Simulation summary

Crystal & Space group & Case & Theory & Result \\
\hline
Pt5CdP & P4/mmm & neutral P-on-Pt antisite (11-fold site), 28-atom cell & DFT (PBEsol) & density of states within about 0.4 eV of the Fermi level 0.331 states/eV per atom \\
B₃N₂As & P3m1, trigonal & germanium-for-arsenic substitution (Ge_As) (site 2 of 2), substituted fraction x = 1/8 & DFT (PBEsol) & density of states within about 0.4 eV of the Fermi level 0.107 states/eV per atom \\
CaInGe & P6₃/mmc, hexagonal & - & DFT (PBEsol) & density of states within about 0.4 eV of the Fermi level 0.217 states/eV per atom; shear modulus (Hill average) 26.28 GPa; Young's modulus (Hill average) 66.27 GPa; elastic constant C11 91.88 GPa; elastic constant C12 46.45 GPa; elastic constant C13 29.45 GPa \\
Al₄N₂PAs & P3m1, trigonal & silicon-for-arsenic substitution (Si_As), substituted fraction x = 1/4 & rev-vdW-DF2 & density of states within about 0.4 eV of the Fermi level 0.083 states/eV per atom \\
SrPd2In & P63/mmc & - & HSE06 hybrid DFT & density of states within about 0.4 eV of the Fermi level 0.392 states/eV per atom \\
YPd₉In₂ & P4/mmm, tetragonal & copper-for-palladium substitution (Cu_Pd) (site 4 of 4), substituted fraction x = 1/18 & r2SCAN meta-GGA & density of states within about 0.4 eV of the Fermi level 0.541 states/eV per atom \\
LaRh₂P₂ & P3₂21, trigonal & neutral native phosphorus interstitial (Pᵢ), 30 atoms per supercell & DFT (PBEsol) & density of states within about 0.4 eV of the Fermi level 0.488 states/eV per atom \\
Hf2ZrC2 & R-3m & - & DFT (PBEsol) & density of states within about 0.4 eV of the Fermi level 0.481 states/eV per atom \\